α-quartz SiO<sub>2</sub>, Hf–F complex (Hf<sub>Si</sub>–F<sub>O</sub>), net spin 0 μB at charge +1 and 1 μB at charge 0, in a metastable form at charge 0; DD-r²SCAN (remark: it has rearranged away from the named sites; one charge is never the lowest (negative U); one vibration describes it poorly; such values missed their lab check); mean number of phonons emitted (Huang–Rhys factor) on relaxing in charge state +1 from the charge 0 geometry: 79; energy of the effective phonon mode at charge +1, 1D configuration coordinate for the +1/0 transition: 23 meV; mean number of phonons emitted (Huang–Rhys factor) on relaxing in charge state 0 from the charge +1 geometry: 91; energy of the effective phonon mode at charge 0, 1D configuration coordinate for the +1/0 transition: 18 meV; FWHM at 0 K of the luminescence from electron capture by a centre of charge +1: 0.48 eV; full width at half maximum of the emission band at 0 K for hole capture at charge 0: 0.48 eV
amorphous In-Zn-O with In:Zn = 1:3, O atom (neighbours Zn at 1.91 Å (which has 3 O), Zn at 1.98 Å (4 O), Zn at 2.10 Å (4 O), In at 2.36 Å (5 O); 2.61 Å from the defect) at an O vacancy (charge 0; the missing O was bonded to 2 In and 2 Zn; nearest metals Zn at 1.8 Å, In at 2.2 Å, In at 2.2 Å, Zn at 2.4 Å and Zn at 3.1 Å), 1 eV broadening, energy scale calibrated to ZnO's measured peak; r²SCAN with half a core hole (remark: such values missed their lab check; a learned potential made the glass; it may ionize in a larger cell); rising-edge energy at 0.25 Mb in the O K-edge absorption spectrum: 531.03 eV; O K-edge XAS centroid (528–548 eV): 538.48 eV; O K-edge XANES peak energy (peak 1 of 2): 534.7 eV; hν at the 2nd of 2 O K-edge absorption maxima: 545.8 eV
MgZnO2 (Pmc21) with Al on 6.25% of the Zn sites (1.3×10²¹ cm⁻³), ordered alloy, periodic array of neutral dopants, at the undoped r2SCAN lattice, no spin-orbit coupling; HSE06 on r²SCAN geometries (remark: not checked against measurements); Fermi level position above the CBM (pristine host, same electron density, compensating jellium): 1.144 eV
hydroxylated α-Al2O3(1-102), with 4.1 terminal OH and 4.1 bridging OH per nm², after adsorbing 1.6 HCl per nm², removal of one surface atom as H2O(g), 1.22 nm² cell; r²SCAN+rVV10 (remark: not checked against measurements; an upper bound; the starting surface has a lower form); E<sub>removal</sub> (easiest site found, any ligands from the surface): 1.88 eV
scission of surface-bound CHCO into surface-bound CH and CO on the Al/Ru termination of RuAl(110); harmonic transition-state theory on r²SCAN+rVV10//rev-vdW-DF2 (remark: the same calculation in rev-vdW-DF2 missed its lab check on barriers; the slab's lower magnetic state isn't used); log10 k<sub>fwd</sub> (s⁻¹) at 200 °C: 8.9; log10 k<sub>fwd</sub> (s⁻¹) at 300 °C: 9.7; log10 k<sub>fwd</sub> (s⁻¹) at 400 °C: 10.3; log10(k<sub>rev</sub>/s⁻¹) at 300 °C, per site at unit coverages: -3.4
RuSi (#221), Nb<sub>i</sub> migration; r2SCAN meta-GGA; magnetic moment of Nb in the lowest-energy state: 0 μ_B; defect relaxation volume in the ground state: 32.6 Å3; shortest Nb-Si distance in the lowest-energy state: 2.57 Å; shortest Nb-Ru distance in the lowest-energy state: 2.65 Å
CaF<sub>2</sub>(111) slab, reaction Ca* + 2 F* + 2 PMe3(g) → Ca vacancy + CaF2(PMe3)2(g) at a top Ca atom (originally bonded to 7 F), 1.52 nm² cell; RPBE//r²SCAN+rVV10 (remark: not checked against measurements); overall reaction energy, normalized per atom removed: 3.64 eV
lone Sb ad-atom on Ta(100); RPBE (remark: not checked against measurements); adatom binding energy relative to the free atom (negative = bound): -4.885 eV
chlorinated monoclinic HfO2(-111), with 9.2 Cl per nm², ligand transfer Cl* + Htfac → tfac* + HCl (tfac = trifluoroacetylacetonate), which hands tfac to a top Hf atom (originally bonded to 4 O and 3 Cl), 1.31 nm² cell; transition-state theory on r²SCAN+rVV10 (remark: this method missed its lab check on barriers; a higher saddle may lie on the way; a lower path may exist; includes the strain of a crowded layer); log10 of the reaction rate per free site (s⁻¹) from the gas at 1 Torr and 150 °C: -10.2; log10 of the reaction rate per free site (s⁻¹) from the gas at 1 Torr and 250 °C: -8.3; log10 of the reaction rate per free site (s⁻¹) from the gas at 1 Torr and 350 °C: -7.0; log10 of the rate constant (s⁻¹) from the adsorbed state at 150 °C: -3.6; log10 of the rate constant (s⁻¹) from the adsorbed state at 250 °C: -0.6; log10 of the rate constant (s⁻¹) from the adsorbed state at 350 °C: 1.4
amorphous In-Ga-Zn oxide (In:Ga:Zn = 1:3:6), O atom (neighbours Ga at 1.82 Å (which has 4 O), Zn at 1.91 Å (4 O), Zn at 1.97 Å (4 O)), defect-free, quenched sample 6, 1 eV broadening, energy scale calibrated to ZnO's measured peak; r²SCAN with half a core hole (remark: such values missed their lab check; a learned potential made the glass); rising-edge energy at 0.25 Mb in the O K-edge absorption spectrum: 532.26 eV; O K-edge XAS centroid (528–548 eV): 538.95 eV; O K-edge XANES peak energy (peak 1 of 2): 537.1 eV; hν at the 2nd of 2 O K-edge absorption maxima: 542.8 eV
F-doped amorphous In-Zn-O (one F_O, In:Zn = 1:2), at an O site originally bonded to Zn at 1.95 Å, In at 2.15 Å, In at 2.23 Å, Zn at 2.46 Å, In at 2.48 Å; HISS (remark: a learned potential made the glass; not checked against measurements; one site in one model); reaction energy for filling the oxygen vacancy with ½F<sub>2</sub> (charge state 0 → +1, Fermi level at the CBM, negative if favorable): -5.70 eV; reaction energy for filling the oxygen vacancy with ½F<sub>2</sub> (charge state +2 → +1, Fermi level at the CBM, negative if favorable): -4.43 eV
elementary step Si<sub>2</sub>Cl<sub>6</sub>* → SiCl<sub>2</sub>SiCl<sub>3</sub>* + Cl* on the Cl-precovered (7.8 per nm²) Si-terminated NiSi<sub>2</sub>(111) surface, 1.15 nm² cell; rev-vdW-DF2 (remark: the surface itself rearranges; the layer rearranges into a higher form than its reference, and a lower one may exist; the saddle is mainly another motion than the bond's breaking); length of the breaking Si-Cl bond in the transition state: 3.36 Å; abs(ν<sub>imag</sub>) at the TS, rigid slab: 30 cm-1; net Bader charge of the adsorbate at the transition state: -0.65 e; zero-point energy contribution to the forward activation barrier: -0.03 eV
GaN(0001), with OH on three in four of the top Ga atoms and H2O on the rest, C atom (in C2H5Zn; bonded to 3 H and C) of the adsorbed product of the step O-H* + ZnEt2 → O-ZnEt* + C2H6, coverage 0.95 per nm²; r²SCAN+rVV10 (remark: the slab has an unscreened polarization field; the surface is metastable, as it has a lower form; the product may have lower forms); minimum C–H bond length: 1.09 Å; distance from C to its farthest bonded H neighbor: 1.10 Å; interatomic distance between bonded C atoms: 1.53 Å; vertical position with respect to the top non-H surface atom prior to adsorption: 3.4 Å
4H-SiC, Si–S complex (Si<sub>C</sub>–S<sub>C</sub>), 4H polytype, charge +2, on the C site with 4 Si at 1.89 Å, atom: C with 4 Si at 1.84 to 1.90 Å, 3.1 Å from the defect; r²SCAN ΔSCF (remark: such values missed their lab check); carbon 1s core-electron binding energy minus its value at the same site in the defect-free lattice: 0.94 eV; C 1s core-level shift with respect to the site-averaged pristine bulk value: 0.92 eV; initial-state term of ΔE<sub>B</sub>(C 1s) (defective minus perfect crystal, same site): 0.96 eV; final-state contribution to the C 1s core-level shift relative to the same site in the perfect crystal: -0.02 eV
amorphous In-Zn oxide (In:Zn = 1:5), In atom (bonded to 5 O; 3.81 Å from the defect) at an O vacancy with one H 2.2 Å away (charge -1; as H on metal; the missing O was bonded to 4 Zn; the metals nearest to the vacant site are Zn at 1.6 Å, Zn at 1.6 Å, Zn at 1.9 Å, Zn at 2.3 Å and Zn at 3.4 Å); LAK on r²SCAN geometries (remark: such values missed their lab check, which had only other elements; a learned potential made the glass; it may ionize in a larger cell; metals trap two of the electrons, and in HSE06 such forms are almost never as stable as charge +1); ¹¹⁵In nuclear quadrupole coupling constant (C_Q): 245 MHz
zinc-blende GaAs (F-43m), N on As's site next to a vacancy of As, charge +3, Cs symmetry, local vibrational mode: the highest of 3, mainly a stretch of Ga-N; HSE06 at r²SCAN's lattice; vibrational wavenumber in the harmonic approximation using a cell with 64 sites and a single k point: 550 cm-1
InGaZnO<sub>4</sub> with an amorphous structure, O atom (bonded to 1 Ga and 3 Zn; to 1 Ga and 2 Zn without the defect; 2.87 Å from the defect) at interstitial H (charge +1; as a hydroxyl; nearest metals In at 2.5 Å, Zn at 2.5 Å, Zn at 2.5 Å, Ga at 2.8 Å and Zn at 3.1 Å); HSE06 on r²SCAN geometries (remark: such values missed their lab check; a learned potential made the glass); electric quadrupole coupling constant C_Q of the O-17 nucleus: 3.89 MHz
AlN, H–Mg complex (H<sub>i</sub>–Mg<sub>Al</sub>), net spin 0 μB at charge 0 and 1 μB at charge -1, in a metastable form at charge -1; DD-r²SCAN (remark: one charge is never the lowest (negative U); one vibration describes it poorly; such values missed their lab check); mean number of phonons emitted (Huang–Rhys factor) on relaxing in charge state 0 from the charge -1 geometry: 20; energy of the effective phonon mode at charge 0, 1D configuration coordinate for the 0/-1 transition: 203 meV; energy of the effective phonon mode at charge -1, 1D configuration coordinate for the 0/-1 transition: 76 meV; full width at half maximum of the emission band at 0 K for hole capture at charge -1: 0.93 eV
BAs (#216), under a constant hydrostatic pressure of 8 GPa, in shear on (111) along [11-2], other stresses relaxed, stress and strain counted from the hydrostatic state; RPBE; shear stress based on instantaneous area at a shear strain γ of 1.4%: 1.63 GPa; shear stress based on instantaneous area at a shear strain γ of 3.5%: 3.97 GPa; shear stress based on instantaneous area at a shear strain γ of 7%: 7.54 GPa; shear stress based on instantaneous area at a shear strain γ of 10.5%: 10.6 GPa; shear stress based on instantaneous area at a shear strain γ of 14%: 13.0 GPa; shear stress based on instantaneous area at a shear strain γ of 17.5%: 14.7 GPa
Si, S–In complex (S<sub>Si</sub>–In<sub>Si</sub>), net spin 0 μB at charge +1 and 1 μB at charge 0; DD-r²SCAN (remark: such values missed their lab check); classical (Franck-Condon) emission energy for radiative electron capture at charge +1: 0.22 eV; E<sub>opt</sub> (vertical), electron photoionization to the conduction band from charge 0: 0.32 eV; photon energy of vertical emission on hole capture at charge 0, if radiative: 0.83 eV; vertical valence-band-to-defect transition energy, initial charge +1: 0.93 eV
pristine Co(0001) surface, reaction WF4* → WF3* + F* (further dissociation; following WF6 → WF5* + F* and then WF5* → WF4* + F*; the grafted W is bonded to five Co of the surface), 0.84 nm² cell; transition-state theory on RPBE//r²SCAN+rVV10 (remark: not checked against measurements; a higher saddle may lie on the way); log10 k (k in s⁻¹) at 100 °C: -0.5; log10 k (k in s⁻¹) at 200 °C: 2.5; log10 k (k in s⁻¹) at 300 °C: 4.4; log10 k (k in s⁻¹) at 400 °C: 5.8
amorphous In-Ga-Zn-O (In:Ga:Zn = 5:1:3), In atom (bonded to 6 O; 3.91 Å from the defect) at an O vacancy holding one H (charge -1; as H on metal; the missing O was bonded to 2 In and 2 Zn; nearest metals In at 1.7 Å, In at 2.0 Å, Zn at 2.3 Å, Zn at 2.9 Å and Ga at 3.6 Å); r2SCAN meta-GGA (remark: not checked against measurements; a learned potential made the glass; it may ionize in a larger cell; metals trap two of the electrons, and in HSE06 such forms are almost never as stable as charge +1; without the cell's charged background, about 0.2 eV higher per unit of positive charge; with the core hole its sign may differ); In 1s XPS binding energy shift (initial-state approximation) referenced to the mean of all In sites in the defect-free film: -0.33 eV; In 1s BE shift (initial state only, same atom, defective minus pristine): -0.01 eV
NbAl<sub>3</sub> (#139), La diffusion by exchange with a vacancy, on Al's site, paired with a vacancy of Al, rich limits set by the pure elements or spontaneous vacancies, ignoring other compounds; optB86b-vdW on r²SCAN geometries (remark: the same calculation in r2SCAN missed its lab check; diffusion in real samples may be far faster); Nb-rich activation energy for diffusion via equilibrium vacancies: 2.94 eV; Al-rich activation energy for diffusion via equilibrium vacancies: 3.50 eV
isolated slab with 6 metal-atom layers built from bulk antipolar Pbca ZrO<sub>2</sub> in the (001) orientation, indexed on a 10.1 × 5.3 × 5.1 Å cell, bare, doped with 2 La for Zr and 1 O vacancy per 53 Å² cell, dopants in the outermost cation layer; r²SCAN+rVV10 (remark: not checked against measurements); La dissolution energy from hexagonal-phase La<sub>2</sub>O<sub>3</sub>, with monoclinic ZrO<sub>2</sub> as by-product: -0.828 eV per La; change in vacuum-level offset upon doping (face nearer the dopants minus far face): -1.25 eV
C<sub>2</sub>H<sub>5</sub>* + O* -> C<sub>2</sub>H<sub>4</sub>* + OH* on Rh (100); rev-vdW-DF2 (remark: this method missed its lab check; a lower path, on which other bonds change too, may exist); barrier height from the separately adsorbed reactants: 0.70 eV
reaction CO* → C* + O* on Si/Ti-terminated C54-TiSi2(131) (axes a < b < c); harmonic transition-state theory on r²SCAN+rVV10//rev-vdW-DF2 (remark: the same calculation in rev-vdW-DF2 missed its lab check on barriers; the surface itself rearranges); log10(k<sub>rev</sub>/s⁻¹) at 300 °C, per site at unit coverages: -7.2
As3≡Ga• dangling bond near the Al<sub>2</sub>O<sub>3</sub>/In<sub>0.5</sub>Ga<sub>0.5</sub>As(110) interface, 0.8 Å into the In0.5Ga0.5As from interface 2, the lower (110) face of In0.5Ga0.5As against Al2O3, total charge 0, reaction: Ga-H → bare Ga + H in a nearby bond; r²SCAN + harmonic transition-state theory (remark: one path at one site in one model; the bonds that change differ from those named; only H's modes are counted; no tunnelling; not checked against measurements); hydrogen/deuterium rate ratio of the forward reaction at 125 °C: 1.8; hydrogen/deuterium rate ratio of the forward reaction at 400 °C: 1.6
P42/nmc tetragonal Hf<sub>0.5</sub>Zr<sub>0.5</sub>O<sub>2</sub>:N (3.12% of anion sites) with charge-compensating V_O (1.56% of O sites), clamped to the polar phase's (111) plane at 0% biaxial strain, in its own lowest orientation, one quasi-random Hf16Zr16O61N2 cell; r²SCAN+rVV10 (remark: this method missed its lab check); ΔE vs. polar Pca21 film: 28.4 meV per formula unit
the reaction AlClI3* → AlClI2* + I* on Al/Cu-terminated θ-CuAl2(101); harmonic transition-state theory on RPBE//rev-vdW-DF2; log10 k<sub>fwd</sub> (s⁻¹) at 200 °C: 9.0; log10 k<sub>fwd</sub> (s⁻¹) at 300 °C: 9.6; log10 k<sub>fwd</sub> (s⁻¹) at 400 °C: 10.0; log10(k<sub>rev</sub>/s⁻¹) at 300 °C, per site at unit coverages: 2.0
F<sub>2</sub> adsorbed on the clean Al(111) surface, coverage 0.91 per nm², reacted: split into 2 × F (on Al), 1 F-F bond opened; rev-vdW-DF2; shortest bond from adsorbate F to surface Al: 1.69 Å
amorphous Ga-Zn-O with Ga:Zn = 2:1, Ga atom (with a share of the trapped electrons; neighbours O at 1.86, 1.99 and 2.04 Å; nearest metal Zn at 2.56 Å; 3.43 Å from the defect) at interstitial H (charge -1; as a hydroxyl; nearest metals Ga at 2.4 Å, Ga at 2.4 Å, Ga at 2.7 Å, Zn at 2.8 Å and Ga at 3.1 Å); LAK on r²SCAN geometries (remark: such values missed their lab check; a learned potential made the glass; metals trap two of the electrons; includes a lasting rearrangement of the glass); gallium-71 quadrupolar coupling C_Q: -32.3 MHz; asymmetry parameter of the nuclear quadrupole interaction: 0.56
amorphous Ga-Zn oxide (Ga:Zn = 1:2), Ga atom (bonded to 4 O at 1.80 to 1.88 Å), defect-free, quenched sample 6; r2SCAN meta-GGA (remark: such values missed their lab check; a learned potential made the glass; the sign means little, as η is near 1); gallium-71 quadrupolar coupling C_Q: -11.8 MHz; asymmetry parameter of the nuclear quadrupole interaction: 0.97